DFT results

Q: What does r²SCAN+rVV10 give for the (111) surface of MnIr3 in Pm-3m (4.4 Å film) (remark: doubtful: it includes the strain energy of another functional's geometry)?
A: The surface formation energy is 2.58 J m-2.

Task: estimate the SevenNet-0 (machine-learned potential) result for the (110) surface of AuBa₂ in No. 227 (11.6 Å thin film).
Answer: surface formation energy 0.23 J m-2

Q: What does PET-MAD-S 1.6 (machine-learned potential) give for the (112̄0) surface of Bi₂CdK₄ in No. 166 (15.2 Å thin film)?
A: The surface formation energy is 0.28 J m-2.

Q: What does DFT (PBEsol) give for the (010) surface of ordered Cd₀.₈Hg₀.₂S₀.₆Se₀.₄ in No. 160 (6.3 Å thin film)?
A: The surface formation energy is 0.37 J m-2.

Q: What does PBEsol+U give for the (101) surface of CaCoF4 in I41/a (9.4 Å film) (remark: doubtful: it includes the strain energy of another functional's geometry)?
A: The surface formation energy is 0.72 J m-2.

Task: estimate the MACE-MPA-0 (machine-learned potential) result for the (100) surface of Ru₂ZrSi₂ in No. 139 (4.1 Å thin film).
Answer: surface formation energy 1.94 J m-2

Q: What does hybrid DFT (HSE06) give for the (110) surface of SnZnBa₂ in No. 225 (11.6 Å thin film) (remark: doubtful: it includes the strain energy of another functional's geometry)?
A: The surface formation energy is 0.46 J m-2.

Q: What does r²SCAN+SOC give for the (100) surface of Ga₂IrLa₅ in No. 55 (19.8 Å thin film) (remark: doubtful: it includes the strain energy of another functional's geometry)?
A: The surface formation energy is 0.74 J m-2.

Q: What does HISS give for the (11-20) surface of SrPtTeO6 in P312 (7.9 Å film) (remark: doubtful: it includes the strain energy of another functional's geometry)?
A: The surface formation energy is 1.73 J m-2.

Task: estimate the MACE-MPA-0 (machine-learned potential) result for the (001) surface of CaMn4Ge6 in I-42m (4.4 Å film).
Answer: surface formation energy 1.17 J m-2

Task: estimate the PET-MAD-S 1.6 (machine-learned potential) result for the (010) surface of ordered Mg₀.₅Cd₀.₅Se₀.₅Te₀.₅ in No. 9 (13.2 Å thin film).
Answer: surface formation energy 0.37 J m-2

Q: What does DFT (r2SCAN) give for the (112̄0) surface of GaPtSr in No. 187 (6.5 Å thin film)?
A: The surface formation energy is 0.98 J m-2.

Q: What does DFT (PBEsol) give for the (110) surface of Fr2Te3 in Cmc21 (6.9 Å film)?
A: The surface formation energy is 0.16 J m-2.

Task: estimate the SG4 result for the (110) surface of NbRuNiAl in F-43m (10.7 Å film).
Answer: surface formation energy 2.21 J m-2

Task: estimate the DFT (PBEsol) result for the (101̄0) surface of In₃AgPt₂Y₃ in No. 189 (20.0 Å thin film).
Answer: surface formation energy 1.48 J m-2

Q: What does hybrid DFT (HSE06) give for the (010) surface of Ag₂CaGeF₈ in No. 65 (11.4 Å thin film)?
A: The surface formation energy is 0.06 J m-2.

Task: estimate the DFT (r2SCAN) result for the (112̄0) surface of LuFrSe₂ in No. 166 (6.2 Å thin film).
Answer: surface formation energy 0.54 J m-2

Q: What does DFT (PBEsol) give for the (110) surface of AlCuAuMn in No. 216 (6.5 Å thin film)?
A: The surface formation energy is 1.45 J m-2.

Task: estimate the PBEsol+D3 result for the (010) surface of ordered Bi₂S₂.₅Se₀.₅ in No. 12 (4.0 Å thin film) (remark: doubtful: it includes the strain energy of another functional's geometry).
Answer: surface formation energy 0.38 J m-2

Task: estimate the HISS result for the (111) surface of CrSc₂H₆ in No. 225 (3.7 Å thin film) (remark: doubtful: it includes the strain energy of another functional's geometry).
Answer: surface formation energy 1.05 J m-2

Task: estimate the MACE-MPA-0 (machine-learned potential) result for the (010) surface of In2Ga2BAs5 in Cm (7.9 Å film).
Answer: surface formation energy 0.35 J m-2

Task: estimate the vdW-DF3-opt1 result for the (110) surface of L21 InPd₂Sc (4.6 Å thin film) (remark: doubtful: it includes the strain energy of another functional's geometry).
Answer: surface formation energy 1.34 J m-2

Task: estimate the DFT (r2SCAN) result for the (010) surface of BaN₃Cl in No. 11 (6.7 Å thin film).
Answer: surface formation energy 0.39 J m-2

Q: What does r²SCAN+SOC give for the (101) surface of Rh₃Ti₂Y in No. 123 (8.8 Å thin film) (remark: doubtful: it includes the strain energy of another functional's geometry)?
A: The surface formation energy is 2.07 J m-2.

Task: estimate the DFT-LDA result for the (110) surface of Ru₃GeSi₂ in No. 123 (8.3 Å thin film) (remark: doubtful: it includes the strain energy of another functional's geometry).
Answer: surface formation energy 1.91 J m-2

Task: estimate the PBEsol+U+SOC result for the (100) surface of VHoO₄ in No. 141 (3.6 Å thin film) (remark: doubtful: it includes the strain energy of another functional's geometry).
Answer: surface formation energy 0.62 J m-2

Q: What does r²SCAN+rVV10 give for the (001) surface of Cu₈Ni in No. 139 (7.1 Å thin film)?
A: The surface formation energy is 2.16 J m-2.

Q: What does DFT (r2SCAN) give for the (110) surface of AlCuIrTi in No. 216 (6.4 Å thin film)?
A: The surface formation energy is 1.91 J m-2.

Q: What does DFT (PBEsol) give for the (100) surface of TaCo5 in Cmmm (3.6 Å film)?
A: The surface formation energy is 3.03 J m-2.

Q: What does PET-OMAD-S (machine-learned potential) give for the (100) surface of Pt₃Ti in No. 139 (9.7 Å thin film)?
A: The surface formation energy is 2.38 J m-2.

Task: estimate the MACE-MPA-0 (machine-learned potential) result for the (112̄0) surface of ordered Ba₀.₅Sr₀.₅Cl₂ in No. 166 (7.5 Å thin film).
Answer: surface formation energy 0.26 J m-2

Task: estimate the DFT-LDA result for the (112̄0) surface of BiAuSr in No. 186 (4.8 Å thin film) (remark: doubtful: it includes the strain energy of another functional's geometry).
Answer: surface formation energy 0.88 J m-2